Computed values

MnSe [P6_3/mmc, No. 194] by DFT (PBEsol) -> lowest zone-center optical phonon frequency (negative if imaginary) 97.31 1/cm
Al4AsP3 [P-43m], +0.75% biaxial strain in the (111) plane by MACE-MPA-0 (machine-learned potential) -> lowest zone-center optical phonon frequency (negative if imaginary) 127.1 1/cm